Q: What does rev-vdW-DF2 give for Sc in place of one Co atom 4.0 Å below the ferromagnetic Co(0001) surface?
A: The height of Sc relative to the top atomic plane of the clean surface is -3.92 angstrom, the off-site relaxation distance of scandium is 0.05 angstrom, the minimum Sc–Co interatomic distance is 2.54 angstrom, the net charge on scandium (Bader partitioning) is 1.26 e, the change in slab magnetic moment is -3.6 μ_B and the largest host-lattice atomic displacement u_max is 0.16 angstrom.